When Si on Al's site next to Zr on Al's site in alpha-Al2O3 (R-3c) (charge +1, spin 1/2, about C1 symmetry, nucleus: O with 1 Si at 1.69 Å, 2 Al at 1.90 to 2.17 Å and 1 Zr at 2.09 Å, 2.09 Å from the atom with the most spin) is calculated with PBEsol on HSE06 geometries (remark: this charge is never the stable one), the isotropic hyperfine parameter a for ¹⁷O is -21.5 MHz, the uniaxial hyperfine constant b of the oxygen-17 nucleus (A∥ = a + 2b) is -5.83 MHz, the electric quadrupole interaction constant eQV_zz/h of O-17 is -3.58 MHz and the local spin population from Voronoi analysis is 0.074 electrons.
We ran PBEsol on HSE06 geometries on technetium on the hafnium site in monoclinic HfO2 (charge +2, spin 1/2, about C1 symmetry, nucleus: O with 1 Tc at 1.99 Å and 3 Hf at 2.21 to 2.33 Å, 1.99 Å from the atom with the most spin) and found that its isotropic hyperfine parameter a for ¹⁷O is -0.38 MHz, its uniaxial hyperfine constant b of the oxygen-17 nucleus (A∥ = a + 2b) is -5.75 MHz, its electric quadrupole interaction constant eQV_zz/h of O-17 is -4.30 MHz and its local spin population from Voronoi analysis is 0.030 electrons.
When antimony on the hafnium site in hafnium zirconium oxide (HfZrO4) (Pc, monoclinic) (polar orthorhombic phase, Hf and Zr in alternate (001) planes, charge 0, spin 1/2, about C1 symmetry, nucleus: O with 2 Zr at 2.16 to 2.27 Å, 1 Sb at 2.17 Å and 1 Hf at 2.25 Å, 2.17 Å from the atom with the most spin) is calculated with PBEsol on HSE06 geometries (remark: this charge is never the stable one), the isotropic hyperfine parameter a for ¹⁷O is -65.2 MHz, the uniaxial hyperfine constant b of the oxygen-17 nucleus (A∥ = a + 2b) is -16.8 MHz, the electric quadrupole interaction constant eQV_zz/h of O-17 is -2.41 MHz and the local spin population from Voronoi analysis is 0.112 electrons.
When a tin–calcium defect pair (Sn_Ga–Ca_Ga) in monoclinic Ga2O3 (charge +1, spin 1/2, on the Ga site with 6 O at a mean 2.00 Å and the Ga site with 6 O at a mean 2.00 Å, about C1 symmetry, nucleus: O with 2 Ga at 1.90 to 2.06 Å and 1 Ca at 2.30 Å, with the most spin) is calculated with DD-PBE0 on HSE06 geometries, the isotropic hyperfine parameter a for ¹⁷O is -57.0 MHz, the uniaxial hyperfine constant b of the oxygen-17 nucleus (A∥ = a + 2b) is -127 MHz, the electric quadrupole interaction constant eQV_zz/h of O-17 is -14.3 MHz and the local spin population from Voronoi analysis is 0.857 electrons.
We ran r2SCAN on HSE06 geometries on a silicon–lanthanum defect pair (Si_Zr–La_Zr) in monoclinic O2Zr (charge 0, spin 1/2, about C1 symmetry, nucleus: O with 1 Si at 1.69 Å, 1 Zr at 2.20 Å and 1 La at 2.55 Å, 2.13 Å from the atom with the most spin) (remark: a lower, rearranged state exists; in a test radical the isotropic part was over 25% off the all-electron value) and found that its isotropic hyperfine parameter a for ¹⁷O is -87.0 MHz and its uniaxial hyperfine constant b of the oxygen-17 nucleus (A∥ = a + 2b) is -43.9 MHz.